{"compound": "α-cristobalite SiO2(101) with a surface OCH3 density of 4.9 nm⁻²", "system": "surface O atom (bonded to H and Si; donating an H bond to N; 0.8 Å below the adsorbate-free surface's top heavy atom) beside reacted aniline (split into C7H9N (with CH3 from the slab, with no bond to the surface) and H (on O)), coverage 0.61 per nm²", "method": "PBEsol ΔSCF on r2SCAN+rVV10 geometries", "remark": "its lab check passed, but had no case like this; other products may be lower", "BE(O 1s) relative to E_vac of the surface prior to adsorption (single-line experimental calibration) [eV]": 536.30, "O 1s binding energy shift relative to the substrate peak [eV]": -0.56}
{"compound": "hydroxyl-covered m-HfO2(-111) with terminal OH at 2.3/nm², bridging OH at 2.3/nm² and H2O at 2.3/nm²", "system": "O atom (bonded to C; accepting 2 H bonds from O) of intact adsorbed hexafluoroacetylacetone (enol), coverage 0.76 per nm²", "method": "r2SCAN ΔSCF on r2SCAN+rVV10 geometries", "remark": "its lab check passed, but had no case like this; at best metastable, as a reacted form is lower; a bond of the surface opens", "BE(O 1s) relative to E_vac of the surface prior to adsorption (single-line experimental calibration) [eV]": 536.37, "O 1s binding energy shift relative to the substrate peak [eV]": 1.63, "initial-state O 1s chemical shift referenced to the substrate signal [eV]": 0.76, "final-state (screening) contribution to the O 1s binding energy shift from the substrate line [eV]": 0.87}